MgCeNa2Te4 in P2/m by r2SCAN+rVV10 → d_NN(Mg–Te) 3.00 Å, d_NN(Ce–Te) 3.05 Å, d_NN(Na–Te) 3.18 Å
Ga2IrMgBa in P4/mmm by DFT (r2SCAN) → magnetization 0.046 T, degree of spin polarisation at the Fermi energy -19 %
MoNi2Pd6 in C2/m by DFT (r2SCAN) → d_NN(Ni–Pd) 2.61 Å, d_NN(Mo–Ni) 2.63 Å, Pd–Pd nearest-neighbor distance 2.68 Å
C11H12BrClN2O2 in P-1 by r2SCAN+rVV10 → theoretical E_g (direct) 3.07 eV
LaGe in Cmcm by DFT (r2SCAN) → per-atom electron population of the occupied La(5d) states 2.2, mean energy of the filled lanthanum 5d states measured from the Fermi level -1.91 eV, per-atom electron population of the occupied La(4f) states 0.1, mean energy of the filled lanthanum 4f states measured from the Fermi level -1.64 eV, per-atom electron population of the occupied Ge(4s) states 1.3, mean energy of the filled germanium 4s states measured from the Fermi level -8.43 eV
AlFe5 in Cmmm by DFT (r2SCAN) → magnetic moment at the Al site -0.14 μ_B
SnNi5Se2 in I4/mmm by r2SCAN+rVV10 → magnetization M 0.00 μB per atom
Ga3PtSc4 in Pmm2 by DFT (r2SCAN) → g(E_F) 0.57 per eV per atom
triclinic Mo2GdKO8 by DFT (r2SCAN) → per-atom electron population of the occupied Mo(4d) states 3.4, centroid of the occupied Mo 4d PDOS (E_VBM = 0) -3.70 eV, per-atom electron population of the occupied O(2p) states 4.8, centroid of the occupied O 2p PDOS (E_VBM = 0) -2.00 eV
Mg3As2O8 in P2_1/c by DFT (r2SCAN) → stiffness coefficient c44 41.9 GPa, stiffness coefficient c55 33.2 GPa, stiffness coefficient c66 36.4 GPa, stiffness coefficient c15 0.3 GPa, stiffness coefficient c25 -1.4 GPa, stiffness coefficient c35 -11.7 GPa
Np2RbF11 in Ibam by hybrid DFT (HSE06) → theoretical E_g (direct) 3.66 eV
Ni4CrSc in F-43m by DFT (r2SCAN) → average net Bader charge per Sc atom 1.56 e, average net Bader charge per Cr atom 0.60 e, average net Bader charge per Ni atom -0.54 e